Calculated properties

- Mg2Na3O6Sb in C2/m: DFT (r2SCAN) hole mass 9° off the c-axis 4.3 m0, hole effective mass at 9° from the normal to the bc plane 6.2 m0, hole effective mass along [010] 8.5 m0
- IrP4 in P21/c: DFT (r2SCAN) g(E_F) 0.14 per eV per atom
- Al8Au4GeLa in I4/mmm: DFT (r2SCAN) λ_dip (reflectance) 660 nm, dip reflectivity R_dip 42 %
- PdCu4Al5 in P4/mmm: DFT (r2SCAN) absorption cross section per unit volume of a small sphere in water from 400 to 700 nm 11 μm²/μm³, absorption cross section per unit volume of a small sphere in water from 700 to 1350 nm 3.3 μm²/μm³
- HfTiNbAu in P4mm: DFT (r2SCAN) magnitude of the Ti quadrupole coupling constant 11.3 MHz, frequency of the uppermost Ti NQR line 2.42 MHz, zz component of the Nb electric-field-gradient tensor in its principal axis system 9.84 ×10²¹ V/m², η_Q(Nb) 0.00, magnitude of the Nb quadrupole coupling constant 76.2 MHz, frequency of the uppermost Nb NQR line 12.7 MHz
- IrNiZr2 in Pmn21: DFT (r2SCAN) absorption cross section per unit volume of a small sphere in water from 400 to 700 nm 13 μm²/μm³, absorption cross section per unit volume of a small sphere in water from 700 to 1350 nm 4.6 μm²/μm³
- CaVO3 in P-1: r2SCAN+U shifted to the HSE06 gap direct optical absorption onset E_onset at 1 μm⁻¹ 3.03 eV, calculated absorption onset relative to the band gap 0.14 eV, direct optical absorption onset E_onset at 10 μm⁻¹ 3.25 eV, α at 589 nm (direct transitions only) 0.00 per μm, η_max of an ideal 0.5 μm thick solar cell (direct transitions only) 4.2 %
- C20H11F2NO2 in P-1: r2SCAN+rVV10 splitting of the top two valence bands 0.00 eV
- Ba3Cr2O9Zr in C2: r2SCAN+U mean Bader effective charge Q_B of Ba 1.57 e, mean Bader effective charge Q_B of Cr 2.07 e, mean Bader effective charge Q_B of Zr 2.59 e, mean Bader effective charge Q_B of O -1.27 e
- CaLa2Zn in P4/mmm: DFT (r2SCAN) real relative permittivity (n² − k²) at 633 nm -8.3, imaginary dielectric function ε_2(633 nm) 14
- Al2AuCaZn in Imm2: DFT (r2SCAN) average volume per atom 19.9 Å³ per atom
- CrFeGeRu in F-43m: DFT (r2SCAN) magnetic moment per atom 0.00 μ_B/atom
- C8H6AgN3 in P21/c: r2SCAN+rVV10 shear elastic modulus 8.2 GPa, E-modulus 21.7 GPa, ν 0.32, D_calc 2.33 g/cm³, bulk modulus (K) 15.3 GPa, elastic anisotropy (universal index) 16
- Au3Y4Zn in Pmm2: DFT (r2SCAN) interband ε_2 at 0.5 eV 80, interband ε_2 at 0.75 eV 46, interband ε_2 at 1 eV 41, interband ε_2 at 1.25 eV 33, interband ε_2 at 1.5 eV 22, interband ε_2 at 2 eV 13
- KPbFe2Cl8 in P1: r2SCAN+U+rVV10 magnetic ordering temperature in the mean-field approximation 69 K, θ_CW -65 K
- Cu2Rh in P-3m1: DFT (r2SCAN) number of 4d electrons per rhodium atom in filled states 8.3, mean energy of the filled rhodium 4d states measured from the Fermi level -2.73 eV, number of 3d electrons per copper atom in filled states 9.8, mean energy of the filled copper 3d states measured from the Fermi level -2.71 eV
- LaCrOSe2 in C2/m: DFT (r2SCAN) average volume per atom 19.2 Å³ per atom
- Cl3NbSe in P2/c: r2SCAN+rVV10 linear pressure coefficient of E_g -55.6 meV/GPa, calculated dE_g/d ln V 0.90 eV, calculated V(∂E_g^dir/∂V) 0.76 eV, bulk modulus (K) 16.2 GPa
- Pd8GeBi2 in C2/m: DFT (r2SCAN) magnitude of the Bi quadrupole coupling constant 95.4 MHz, frequency of the uppermost Bi NQR line 14.7 MHz
- Ba2Ga3Ir in P63/mmc: DFT (r2SCAN) (remark: metallic, and in good metals electrons carry most of the heat) K/G 1.79, longitudinal wave speed c_L 3.28 km s⁻¹, transverse speed of sound 1.86 km s⁻¹, average elastic wave velocity v_m 2.06 km s⁻¹, Debye temperature 212 K, minimal lattice thermal conductivity (k_min) 0.46 W/m-K
- BaCoO3 in C2: r2SCAN+U hole effective mass m_h* at 7° from [100] 3.0 m0, hole effective mass along [010] 5.5 m0, hole effective mass m_h* at 7° from the (001) normal 11 m0
- Ba7N6Ti in Pbcn: DFT (r2SCAN) hull distance 35 meV/atom, cohesive energy per atom 4.28 eV per atom, D_calc 5.79 g/cm³
- Mg3Sc2 in P4/mmm: DFT (r2SCAN) heat of formation -0.04 eV per atom
- Sr5In4Bi5 in P4nc: r2SCAN+rVV10 zz component of the In electric-field-gradient tensor in its principal axis system 11.9 ×10²¹ V/m², η_Q(In) 0.33, magnitude of the In quadrupole coupling constant 222 MHz, frequency of the uppermost In NQR line 36.6 MHz